First-principles data

* NiCuSb2 in P-3m1, -1% biaxial strain in the (11-20) plane: rev-vdW-DF2 electronic density of states near the Fermi level (within about 0.2 eV) 0.409 states/eV per atom, ⟨v_F⟩ 6.936 10⁵ m/s, strain energy per atom 1.839 meV per atom, average in-plane normal stress (+ tensile, − compressive) -1.546 GPa
* NiPt5Fe2 in I4/mmm, -3.6% biaxial strain in the (001) plane, other dimensions held: DFT-LDA electronic density of states near the Fermi level (within about 0.2 eV) 1.184 states/eV per atom, spin polarization around the Fermi energy -56.21 %, maximum site-projected spin moment 2.897 μ_B
* Zr3CoNi2Zn3 in P-62m: HSE06 hybrid DFT volume 15.7 Å³/atom
* VW in Cmmm: SCAN electronic density of states near the Fermi level (within about 0.2 eV) 0.889 states/eV per atom, ⟨v_F⟩ 5.079 10⁵ m/s
* CaScTeSe in R3m: DFT (PBEsol) electrical resistivity at 300 K 39.0 micro-ohm cm
* Al4N3P in Pm: TASK hole effective mass (harmonic mean over directions) 0.399 m0
* Ta5Pt in Cmmm: DFT-LDA (remark: doubtful: it includes the strain energy of another functional's geometry) E_form -0.23 eV per atom
* Sc2GaN3 in I4/mmm, +2% biaxial strain in the (001) plane: HSE06 hybrid DFT calculated min. direct gap 1.608 eV, strain energy per atom 9.124 meV per atom, average in-plane normal stress (+ tensile, − compressive) 6.552 GPa
* SrSbS2Cl in C2/m: r2SCAN meta-GGA (remark: doubtful) average electron effective mass 0.42 m0
* Al2AsBi in I-42d: PET-MAD-S 1.6 (machine-learned potential) min. optical phonon freq. at Γ (imag. as negative) 57.74 cm-1
* Zr5Te in Cmmm, at 8 GPa: DFT (PBEsol) volume 20.2 Å³/atom
* Sr2ZnBiAs in Cmc21: DFT (PBEsol) bulk modulus K 36 GPa